Q: What does transition-state theory with Eckart tunneling on PW6B95-D3(BJ)//ωB97X-D3(BJ) give for the homogeneous gas-phase protolytic reaction between RuH(O)F₃ and H₂ producing RuH₂(O)F₂ and HF (remark: the same calculation in ωB97M-V missed its lab check on rates; a species has a lower, rearranged form)?
A: The decadic logarithm of the reaction rate constant in cm³ per molecule per second at 100 °C in the high-pressure limit is -27.0, the decadic logarithm of the reaction rate constant in cm³ per molecule per second at 200 °C in the high-pressure limit is -23.9, the decadic logarithm of the reaction rate constant in cm³ per molecule per second at 300 °C in the high-pressure limit is -21.8 and the decadic logarithm of the reaction rate constant in cm³ per molecule per second at 400 °C in the high-pressure limit is -20.3.

Task: estimate the transition-state theory with Eckart tunneling on CCSD(T)//ωB97X-D3(BJ) result for the homogeneous gas-phase protolytic reaction between IrCl(CO)₃ and H₂O₂ producing Ir(OOH)(CO)₃ and HCl (remark: the same calculation in ωB97M-V missed its lab check on rates; its basis overbinds saddles with such heavy atoms, so the barrier is probably too low).
Answer: decadic logarithm of the reaction rate constant in cm³ per molecule per second at 100 °C in the high-pressure limit -23.3, decadic logarithm of the reaction rate constant in cm³ per molecule per second at 200 °C in the high-pressure limit -21.5, decadic logarithm of the reaction rate constant in cm³ per molecule per second at 300 °C in the high-pressure limit -20.3 and decadic logarithm of the reaction rate constant in cm³ per molecule per second at 400 °C in the high-pressure limit -19.5

Q: What does transition-state theory with Eckart tunneling on r2SCAN-D4//ωB97X-D3(BJ) give for the homogeneous gas-phase protolytic reaction between B(CH₃)(OH)₂ and H₂O producing B(OH)₃ and CH₄ (remark: the same calculation in ωB97M-V missed its lab check on rates)?
A: The decadic logarithm of the reaction rate constant in cm³ per molecule per second at 100 °C in the high-pressure limit is -31.8, the decadic logarithm of the reaction rate constant in cm³ per molecule per second at 200 °C in the high-pressure limit is -28.0, the decadic logarithm of the reaction rate constant in cm³ per molecule per second at 300 °C in the high-pressure limit is -25.4 and the decadic logarithm of the reaction rate constant in cm³ per molecule per second at 400 °C in the high-pressure limit is -23.6.

Q: What does transition-state theory with Eckart tunneling on ωB97M-V//ωB97X-D3(BJ) give for the gas-phase reaction of Rh(hfac)(CO) with H₂O to give RhH(hfac)(OH)(CO) (hfac: hexafluoroacetylacetonate) (remark: this method missed its lab check on rates; may be far slower at low pressure)?
A: The decadic logarithm of the reaction rate constant in cm³ per molecule per second at 100 °C in the high-pressure limit is -16.7, the decadic logarithm of the reaction rate constant in cm³ per molecule per second at 200 °C in the high-pressure limit is -16.1, the decadic logarithm of the reaction rate constant in cm³ per molecule per second at 300 °C in the high-pressure limit is -15.7 and the decadic logarithm of the reaction rate constant in cm³ per molecule per second at 400 °C in the high-pressure limit is -15.3.

Task: estimate the transition-state theory with Eckart tunneling on ωB97M-V//ωB97X-D3(BJ) result for gas-phase abstraction from Pt(CH₃)₂(CO)₂ by atomic chlorine to form Pt(CH₂)(CH₃)(CO)₂ and HCl (remark: not checked against measurements; overstated, as the saddle lies below the reactants).
Answer: decadic logarithm of the reaction rate constant in cm³ per molecule per second at 100 °C in the high-pressure limit -9.5, decadic logarithm of the reaction rate constant in cm³ per molecule per second at 200 °C in the high-pressure limit -9.6, decadic logarithm of the reaction rate constant in cm³ per molecule per second at 300 °C in the high-pressure limit -9.8 and decadic logarithm of the reaction rate constant in cm³ per molecule per second at 400 °C in the high-pressure limit -10.0

Task: estimate the transition-state theory with Eckart tunneling on r2SCAN-D4//ωB97X-D3(BJ) result for the gas-phase reaction MoH2Cp2 + Si(NH2)(OSiH3)3 → MoH(NHSi(OSiH3)3)Cp2 + H2 (second reactant: a molecular model of an amino group on oxide; surface modeled: silicon oxynitride) (remark: not checked against measurements).
Answer: decadic logarithm of the reaction rate constant in cm³ per molecule per second at 100 °C in the high-pressure limit -46.7, decadic logarithm of the reaction rate constant in cm³ per molecule per second at 200 °C in the high-pressure limit -40.6, decadic logarithm of the reaction rate constant in cm³ per molecule per second at 300 °C in the high-pressure limit -36.5 and decadic logarithm of the reaction rate constant in cm³ per molecule per second at 400 °C in the high-pressure limit -33.6

Q: What does transition-state theory with Eckart tunneling on PW6B95-D3(BJ)//ωB97X-D3(BJ) give for the gas-phase formation of SiH₂(OCH₃)₂ and SiH₃OCH₃ from SiH(OCH₃)₃ and SiH₄ via ligand exchange (remark: not checked against measurements; part of the path wasn't followed, so the barrier may be higher)?
A: The decadic logarithm of the reaction rate constant in cm³ per molecule per second at 100 °C in the high-pressure limit is -28.5, the decadic logarithm of the reaction rate constant in cm³ per molecule per second at 200 °C in the high-pressure limit is -25.5, the decadic logarithm of the reaction rate constant in cm³ per molecule per second at 300 °C in the high-pressure limit is -23.4 and the decadic logarithm of the reaction rate constant in cm³ per molecule per second at 400 °C in the high-pressure limit is -22.0.

Task: estimate the transition-state theory with Eckart tunneling on ωB97M-V//ωB97X-D3(BJ) result for the gas-phase abstraction Pt(acac)2 + Cl → Pt(CH3C(O)CHC(CH2)O)(acac) + HCl (acac: acetylacetonate) (remark: not checked against measurements).
Answer: decadic logarithm of the reaction rate constant in cm³ per molecule per second at 100 °C in the high-pressure limit -10.8, decadic logarithm of the reaction rate constant in cm³ per molecule per second at 200 °C in the high-pressure limit -10.9, decadic logarithm of the reaction rate constant in cm³ per molecule per second at 300 °C in the high-pressure limit -10.9 and decadic logarithm of the reaction rate constant in cm³ per molecule per second at 400 °C in the high-pressure limit -10.9

Q: What does transition-state theory with Eckart tunneling on r2SCAN-D4//ωB97X-D3(BJ) give for the gas-phase abstraction Sc(acac)3 + CH3 → Sc(CH3C(O)CHC(CH2)O)(acac)2 + CH4 (acac: acetylacetonate) (remark: not checked against measurements)?
A: The decadic logarithm of the reaction rate constant in cm³ per molecule per second at 100 °C in the high-pressure limit is -15.5, the decadic logarithm of the reaction rate constant in cm³ per molecule per second at 200 °C in the high-pressure limit is -15.1, the decadic logarithm of the reaction rate constant in cm³ per molecule per second at 300 °C in the high-pressure limit is -14.8 and the decadic logarithm of the reaction rate constant in cm³ per molecule per second at 400 °C in the high-pressure limit is -14.5.

Task: estimate the transition-state theory with Eckart tunneling on ωB97M-V//ωB97X-D3(BJ) result for gas-phase abstraction from AlH(CH₃)₂ by CF₃ to form Al(CH₃)₂ and CHF₃.
Answer: decadic logarithm of the reaction rate constant in cm³ per molecule per second at 100 °C in the high-pressure limit -14.9, decadic logarithm of the reaction rate constant in cm³ per molecule per second at 200 °C in the high-pressure limit -14.7, decadic logarithm of the reaction rate constant in cm³ per molecule per second at 300 °C in the high-pressure limit -14.6 and decadic logarithm of the reaction rate constant in cm³ per molecule per second at 400 °C in the high-pressure limit -14.5

Q: What does transition-state theory with Eckart tunneling on PW6B95-D3(BJ)//ωB97X-D3(BJ) give for the gas-phase protolysis InCp + CH3CH2OH → In(CH3CH2O) + CpH (remark: the same calculation in ωB97M-V missed its lab check on rates)?
A: The decadic logarithm of the reaction rate constant in cm³ per molecule per second at 100 °C in the high-pressure limit is -23.5, the decadic logarithm of the reaction rate constant in cm³ per molecule per second at 200 °C in the high-pressure limit is -21.5, the decadic logarithm of the reaction rate constant in cm³ per molecule per second at 300 °C in the high-pressure limit is -20.2 and the decadic logarithm of the reaction rate constant in cm³ per molecule per second at 400 °C in the high-pressure limit is -19.3.

Task: estimate the transition-state theory with Eckart tunneling on CCSD(T)//ωB97X-D3(BJ) result for gas-phase abstraction from SiCl(CH₃)₃ by GeH₃ to form Si(CH₃)₃ and GeH₃Cl (remark: this method's rates of abstraction were about tenfold off measurements; its basis overbinds saddles with such heavy atoms, so the barrier is probably too low).
Answer: decadic logarithm of the reaction rate constant in cm³ per molecule per second at 100 °C in the high-pressure limit -30.6, decadic logarithm of the reaction rate constant in cm³ per molecule per second at 200 °C in the high-pressure limit -27.0, decadic logarithm of the reaction rate constant in cm³ per molecule per second at 300 °C in the high-pressure limit -24.6 and decadic logarithm of the reaction rate constant in cm³ per molecule per second at 400 °C in the high-pressure limit -22.9

Q: What does transition-state theory with Eckart tunneling on PW6B95-D3(BJ)//ωB97X-D3(BJ) give for the gas-phase formation of SiH₃OCH₃ and AlH₂(CH₃O) from SiH₂(OCH₃)₂ and AlH₃ via ligand exchange (remark: not checked against measurements; overstated, as the saddle lies below the reactants)?
A: The decadic logarithm of the reaction rate constant in cm³ per molecule per second at 100 °C in the high-pressure limit is -9.3, the decadic logarithm of the reaction rate constant in cm³ per molecule per second at 200 °C in the high-pressure limit is -9.3, the decadic logarithm of the reaction rate constant in cm³ per molecule per second at 300 °C in the high-pressure limit is -9.4 and the decadic logarithm of the reaction rate constant in cm³ per molecule per second at 400 °C in the high-pressure limit is -9.8.

Task: estimate the transition-state theory with Eckart tunneling on ωB97M-V//ωB97X-D3(BJ) result for the gas-phase ligand exchange GaF3 + GeH4 → GaHF2 + GeH3F (remark: not checked against measurements).
Answer: decadic logarithm of the reaction rate constant in cm³ per molecule per second at 100 °C in the high-pressure limit -16.4, decadic logarithm of the reaction rate constant in cm³ per molecule per second at 200 °C in the high-pressure limit -15.6, decadic logarithm of the reaction rate constant in cm³ per molecule per second at 300 °C in the high-pressure limit -15.0 and decadic logarithm of the reaction rate constant in cm³ per molecule per second at 400 °C in the high-pressure limit -14.6

Task: estimate the transition-state theory with Eckart tunneling on PBE0-D3(BJ)//ωB97X-D3(BJ) result for the gas-phase protolysis WCl6 + (CH3)3CNH2 → W((CH3)3CNH)Cl5 + HCl (remark: the same calculation in ωB97M-V missed its lab check on rates).
Answer: decadic logarithm of the reaction rate constant in cm³ per molecule per second at 100 °C in the high-pressure limit -26.7, decadic logarithm of the reaction rate constant in cm³ per molecule per second at 200 °C in the high-pressure limit -24.2, decadic logarithm of the reaction rate constant in cm³ per molecule per second at 300 °C in the high-pressure limit -22.6 and decadic logarithm of the reaction rate constant in cm³ per molecule per second at 400 °C in the high-pressure limit -21.5

Q: What does transition-state theory with Eckart tunneling on PW6B95-D3(BJ)//ωB97X-D3(BJ) give for the gas-phase abstraction Ru(CH2CHCH2)2(cod) + H → Ru(cyclo[CH2CH2CHCHCH2CHCHCH])(CH2CHCH2)2 + H2 (cod: 1,5-cyclooctadiene) (remark: not checked against measurements)?
A: The decadic logarithm of the reaction rate constant in cm³ per molecule per second at 100 °C in the high-pressure limit is -11.4, the decadic logarithm of the reaction rate constant in cm³ per molecule per second at 200 °C in the high-pressure limit is -11.2, the decadic logarithm of the reaction rate constant in cm³ per molecule per second at 300 °C in the high-pressure limit is -11.0 and the decadic logarithm of the reaction rate constant in cm³ per molecule per second at 400 °C in the high-pressure limit is -10.9.

Q: What does transition-state theory with Eckart tunneling on ωB97M-V//ωB97X-D3(BJ) give for the homogeneous gas-phase protolytic reaction between Ta(OH)Cl₄ and H₂O producing Ta(OH)₂Cl₃ and HCl (remark: this method missed its lab check on rates)?
A: The decadic logarithm of the reaction rate constant in cm³ per molecule per second at 100 °C in the high-pressure limit is -14.1, the decadic logarithm of the reaction rate constant in cm³ per molecule per second at 200 °C in the high-pressure limit is -14.0, the decadic logarithm of the reaction rate constant in cm³ per molecule per second at 300 °C in the high-pressure limit is -13.9 and the decadic logarithm of the reaction rate constant in cm³ per molecule per second at 400 °C in the high-pressure limit is -13.7.

Task: estimate the transition-state theory with Eckart tunneling on r2SCAN-D4//ωB97X-D3(BJ) result for the homogeneous gas reaction SiCl(CH₃)₃ + GeH₂ → CH₃Si(CH₃)₂GeH₂Cl (bond insertion) (remark: the same calculation in ωB97M-V missed its lab check on rates; may be far slower at low pressure).
Answer: decadic logarithm of the reaction rate constant in cm³ per molecule per second at 100 °C in the high-pressure limit -14.5, decadic logarithm of the reaction rate constant in cm³ per molecule per second at 200 °C in the high-pressure limit -14.4, decadic logarithm of the reaction rate constant in cm³ per molecule per second at 300 °C in the high-pressure limit -14.4 and decadic logarithm of the reaction rate constant in cm³ per molecule per second at 400 °C in the high-pressure limit -14.3

Q: What does transition-state theory with Eckart tunneling on r2SCAN-D4//ωB97X-D3(BJ) give for the gas-phase formation of SiH₂FN(CH₃)₂ and SiHF₃ from SiH₃N(CH₃)₂ and SiF₄ via ligand exchange (remark: not checked against measurements)?
A: The decadic logarithm of the reaction rate constant in cm³ per molecule per second at 100 °C in the high-pressure limit is -32.0, the decadic logarithm of the reaction rate constant in cm³ per molecule per second at 200 °C in the high-pressure limit is -28.4, the decadic logarithm of the reaction rate constant in cm³ per molecule per second at 300 °C in the high-pressure limit is -25.9 and the decadic logarithm of the reaction rate constant in cm³ per molecule per second at 400 °C in the high-pressure limit is -24.2.

Task: estimate the transition-state theory with Eckart tunneling on PBE0-D3(BJ)//ωB97X-D3(BJ) result for the gas-phase oxidative addition Ru(CH2CHCHCH2)(CO)2 + CH3OH → RuH(CH2CHCHCH2)(CH3O)(CO)2 (remark: the same calculation in ωB97M-V missed its lab check on rates; part of the path wasn't followed, so the barrier may be higher; may be far slower at low pressure).
Answer: decadic logarithm of the reaction rate constant in cm³ per molecule per second at 100 °C in the high-pressure limit -27.6, decadic logarithm of the reaction rate constant in cm³ per molecule per second at 200 °C in the high-pressure limit -25.0, decadic logarithm of the reaction rate constant in cm³ per molecule per second at 300 °C in the high-pressure limit -23.2 and decadic logarithm of the reaction rate constant in cm³ per molecule per second at 400 °C in the high-pressure limit -21.9

Q: What does transition-state theory with Eckart tunneling on r2SCAN-D4//ωB97X-D3(BJ) give for the gas-phase protolysis Ru(CH2CHCH2)2(cod) + HI → Ru(CH2CHCH2)(cod)I + CH3CHCH2 (cod: 1,5-cyclooctadiene) (remark: the same calculation in ωB97M-V missed its lab check on rates)?
A: The decadic logarithm of the reaction rate constant in cm³ per molecule per second at 100 °C in the high-pressure limit is -17.6, the decadic logarithm of the reaction rate constant in cm³ per molecule per second at 200 °C in the high-pressure limit is -16.8, the decadic logarithm of the reaction rate constant in cm³ per molecule per second at 300 °C in the high-pressure limit is -16.3 and the decadic logarithm of the reaction rate constant in cm³ per molecule per second at 400 °C in the high-pressure limit is -15.9.

Q: What does transition-state theory with Eckart tunneling on PBE0-D3(BJ)//ωB97X-D3(BJ) give for the gas-phase formation of RuH(O)F₃ and Al(CH₃)₂F from RuOF₄ and AlH(CH₃)₂ via ligand exchange (remark: not checked against measurements; a far lower saddle may exist; overstated, as the saddle lies below the reactants)?
A: The decadic logarithm of the reaction rate constant in cm³ per molecule per second at 100 °C in the high-pressure limit is -10.0, the decadic logarithm of the reaction rate constant in cm³ per molecule per second at 200 °C in the high-pressure limit is -10.9, the decadic logarithm of the reaction rate constant in cm³ per molecule per second at 300 °C in the high-pressure limit is -11.5 and the decadic logarithm of the reaction rate constant in cm³ per molecule per second at 400 °C in the high-pressure limit is -11.9.

Task: estimate the transition-state theory with Eckart tunneling on PW6B95-D3(BJ)//ωB97X-D3(BJ) result for the homogeneous gas-phase protolytic reaction between W(OH)Br₄ and H₂O producing W(OH)₂Br₃ and HBr (remark: the same calculation in ωB97M-V missed its lab check on rates; strong spin-orbit coupling is left out).
Answer: decadic logarithm of the reaction rate constant in cm³ per molecule per second at 100 °C in the high-pressure limit -15.6, decadic logarithm of the reaction rate constant in cm³ per molecule per second at 200 °C in the high-pressure limit -15.2, decadic logarithm of the reaction rate constant in cm³ per molecule per second at 300 °C in the high-pressure limit -14.9 and decadic logarithm of the reaction rate constant in cm³ per molecule per second at 400 °C in the high-pressure limit -14.7

Q: What does transition-state theory with Eckart tunneling on ωB97M-V//ωB97X-D3(BJ) give for the gas-phase formation of TaHBr₄ and SiBr(CH₃)₃ from TaBr₅ and SiH(CH₃)₃ via ligand exchange (remark: not checked against measurements)?
A: The decadic logarithm of the reaction rate constant in cm³ per molecule per second at 100 °C in the high-pressure limit is -20.8, the decadic logarithm of the reaction rate constant in cm³ per molecule per second at 200 °C in the high-pressure limit is -19.6, the decadic logarithm of the reaction rate constant in cm³ per molecule per second at 300 °C in the high-pressure limit is -18.8 and the decadic logarithm of the reaction rate constant in cm³ per molecule per second at 400 °C in the high-pressure limit is -18.2.